Q: What does rev-vdW-DF2 give for Mo(CH2CHCH2)3(a) → Mo(CH2CHCH2)2(a) + CH2CHCH2(a) on the molybdenum (110) surface?
A: The Mo–C distance in the transition state, breaking bond is 2.65 Å, the ν_imag of the transition state (magnitude, slab frozen) is 86 cm^-1, the net Bader charge on the adsorbate in the activated complex is -2.26 e and the zero-point energy correction to the forward activation energy is -0.04 eV.